compound; system; functional; remark; result
a-In-Zn-O (cation ratio In:Zn = 1:5); "O atom (bonded to 4 Zn; 3.43 Å from the defect) (the lower in coupling of 2 such) at an O vacancy (charge +2; the missing O was bonded to 4 Zn; nearest metals Zn at 1.9 Å, Zn at 2.0 Å, Zn at 2.1 Å, Zn at 2.5 Å and Zn at 2.9 Å)"; r²SCAN; "such values missed their lab check; a learned potential made the glass"; "quadrupole coupling C_Q of ¹⁷O -1.86 MHz; field-gradient asymmetry η 0.81"
a-InGaZnO4; "O atom (bonded to 1 In and 3 Zn; 3.94 Å from the defect) at an O vacancy holding two H (charge 0; as two H on metals; the missing O was bonded to 1 In, 1 Ga and 1 Zn; nearest metals Ga at 1.8 Å, Zn at 2.2 Å, In at 2.3 Å, Zn at 2.8 Å and Ga at 3.6 Å)"; LAK on r²SCAN geometries; "such values missed their lab check; a learned potential made the glass; includes a lasting rearrangement of the glass"; quadrupole coupling C_Q of ¹⁷O 1.52 MHz
a-In-Zn-O (cation ratio In:Zn = 1:2); "O atom (bonded to 1 In and 3 Zn; 3.38 Å from the defect) at an O vacancy (charge +2; the missing O was bonded to 3 In and 1 Zn; nearest metals In at 2.3 Å, Zn at 2.5 Å, In at 2.7 Å, In at 3.2 Å and In at 3.3 Å)"; LAK on r²SCAN geometries; "such values missed their lab check; a learned potential made the glass"; quadrupole coupling C_Q of ¹⁷O -1.66 MHz
a-In-Zn-O (cation ratio In:Zn = 1:1); "O atom (bonded to 3 In and 1 Zn; 3.31 Å from the defect) at an O vacancy holding one H (charge +1; as H on metal; the missing O was bonded to 4 In; nearest metals In at 2.1 Å, In at 2.2 Å, In at 2.8 Å, Zn at 3.2 Å and In at 3.2 Å)"; LAK on r²SCAN geometries; "such values missed their lab check; a learned potential made the glass; includes a lasting rearrangement of the glass"; quadrupole coupling C_Q of ¹⁷O 2.21 MHz
amorphous phase of In-Ga-Zn-O with 2:1:2 cation stoichiometry; "O atom (bonded to 1 In, 1 Ga and 1 Zn; 3.50 Å from the defect) at an O vacancy (charge 0; the missing O was bonded to 2 In and 2 Zn; nearest metals In at 2.0 Å, In at 2.2 Å, Zn at 2.6 Å, Zn at 3.1 Å and In at 3.7 Å)"; LAK on r²SCAN geometries; "such values missed their lab check; a learned potential made the glass; it may ionize in a larger cell"; quadrupole coupling C_Q of ¹⁷O 3.83 MHz
amorphous phase of In-Ga-Zn-O with 1:1:4 cation stoichiometry; "O atom (bonded to 1 In, 1 Ga and 2 Zn; to 1 In, 1 Ga and 1 Zn without the defect; 2.76 Å from the defect) at interstitial H (charge -1; as H on metal; nearest metals Zn at 1.7 Å, In at 2.0 Å, Zn at 2.4 Å, Zn at 3.1 Å and Ga at 3.3 Å)"; LAK on r²SCAN geometries; "such values missed their lab check; a learned potential made the glass; usually not the lowest form at this charge"; quadrupole coupling C_Q of ¹⁷O 3.94 MHz
amorphous phase of In-Ga-Zn-O with 1:4:1 cation stoichiometry; O atom (bonded to 1 In, 1 Ga and 1 Zn at 1.84 to 2.07 Å) (the higher in coupling of 2 such), defect-free, quenched sample 1; LAK on r²SCAN geometries; "such values missed their lab check; a learned potential made the glass; the sign means little, as η is near 1"; quadrupole coupling C_Q of ¹⁷O -4.36 MHz
amorphous In-Ga-Zn oxide (In:Ga:Zn = 4:1:1); "O atom (bonded to 3 In and 1 Zn; 3.67 Å from the defect) at an O vacancy holding one H (charge -1; as H on metal; the missing O was bonded to 1 In and 2 Ga; nearest metals Zn at 1.7 Å, In at 1.8 Å, In at 2.3 Å, In at 2.4 Å and Ga at 3.5 Å)"; LAK on r²SCAN geometries; "such values missed their lab check; a learned potential made the glass; metals trap two of the electrons, and in HSE06 such forms are almost never as stable as charge +1"; quadrupole coupling C_Q of ¹⁷O 1.97 MHz
a-Ga2O3; "O atom (bonded to 3 Ga; 3.27 Å from the defect) (the higher in coupling of 2 such) at interstitial H (charge +1; as a hydroxyl; nearest metals Ga at 2.4 Å, Ga at 2.5 Å, Ga at 2.6 Å, Ga at 2.7 Å and Ga at 3.2 Å)"; r²SCAN; "such values missed their lab check; a learned potential made the glass"; "quadrupole coupling C_Q of ¹⁷O 4.85 MHz; field-gradient asymmetry η 0.08"
a-Ga-Zn-O (cation ratio Ga:Zn = 2:1); "O atom (bonded to 2 Ga and 1 Zn; 3.96 Å from the defect) at interstitial H (charge +1; as a hydroxyl; nearest metals Ga at 2.2 Å, Ga at 2.3 Å, Ga at 2.6 Å, Ga at 2.8 Å and Ga at 3.4 Å)"; LAK on r²SCAN geometries; "such values missed their lab check; a learned potential made the glass; the sign means little, as η is near 1"; quadrupole coupling C_Q of ¹⁷O -4.98 MHz
amorphous phase of In-Ga-Zn-O with 1:2:1 cation stoichiometry; "O atom (bonded to 1 In and 2 Ga; 2.83 Å from the defect) at interstitial H (charge -1; as a hydroxyl; nearest metals Ga at 2.4 Å, In at 2.5 Å, Ga at 2.8 Å, Ga at 2.9 Å and In at 3.0 Å)"; HSE06 on r²SCAN geometries; "such values missed their lab check; a learned potential made the glass; it may ionize in a larger cell; metals trap two of the electrons, and in HSE06 such forms are almost never as stable as charge +1; includes a lasting rearrangement of the glass"; quadrupole coupling C_Q of ¹⁷O 5.22 MHz
amorphous phase of In-Ga-Zn-O with 1:3:2 cation stoichiometry; "O atom (bonded to 2 Ga and 1 Zn; 3.79 Å from the defect) at interstitial H (charge -1; as a hydroxyl; nearest metals Zn at 2.4 Å, Zn at 2.5 Å, Zn at 2.8 Å, In at 2.9 Å and Ga at 2.9 Å)"; LAK on r²SCAN geometries; "such values missed their lab check; a learned potential made the glass; metals trap two of the electrons, and in HSE06 such forms are almost never as stable as charge +1"; quadrupole coupling C_Q of ¹⁷O 4.27 MHz
amorphous phase of In-Ga-Zn-O with 10:1:1 cation stoichiometry; "O atom (bonded to 4 In; 3.20 Å from the defect) at interstitial H (charge -1; as H on metal; nearest metals In at 1.8 Å, In at 2.1 Å, In at 2.9 Å, In at 2.9 Å and In at 3.2 Å)"; LAK on r²SCAN geometries; "such values missed their lab check; a learned potential made the glass; usually not the lowest form at this charge"; quadrupole coupling C_Q of ¹⁷O 2.03 MHz
amorphous phase of In-Ga-Zn-O with 4:2:3 cation stoichiometry; "O atom (bonded to 1 Ga and 3 Zn; 3.77 Å from the defect) at interstitial H (charge -1; as a hydroxyl; nearest metals Ga at 2.4 Å, Zn at 2.6 Å, Zn at 2.8 Å, In at 2.9 Å and Ga at 3.0 Å)"; HSE06 on r²SCAN geometries; "such values missed their lab check; a learned potential made the glass; metals trap two of the electrons, and in HSE06 such forms are almost never as stable as charge +1; the sign means little, as η is near 1"; quadrupole coupling C_Q of ¹⁷O -3.42 MHz
amorphous phase of In-Ga-Zn-O with 5:1:6 cation stoichiometry; "O atom (bonded to 1 In, 2 Ga and 1 Zn; 3.04 Å from the defect) at an O vacancy (charge 0; the missing O was bonded to 1 In, 1 Ga and 1 Zn; nearest metals Ga at 1.5 Å, Zn at 1.7 Å, In at 2.4 Å, Zn at 3.2 Å and In at 3.7 Å)"; LAK on r²SCAN geometries; "such values missed their lab check; a learned potential made the glass"; quadrupole coupling C_Q of ¹⁷O -2.43 MHz
amorphous In-Ga oxide (In:Ga = 2:1); "O atom (bonded to 2 In and 2 Ga; to 3 In and 1 Ga without the defect; 2.69 Å from the defect) at interstitial H (charge +1; as a hydroxyl; nearest metals Ga at 2.3 Å, Ga at 2.5 Å, In at 2.7 Å, In at 3.1 Å and In at 3.3 Å)"; LAK on r²SCAN geometries; "such values missed their lab check; a learned potential made the glass; includes a lasting rearrangement of the glass"; quadrupole coupling C_Q of ¹⁷O -1.70 MHz